Calculated properties

AlGa2N3(11-20) in No. 156, 6.3 Å thick by LDA -> ionization energy 6.02 eV